{"formula": "YFe2Al", "sg": "Pmma", "xc": "r2SCAN", "bulk modulus [GPa]": 90}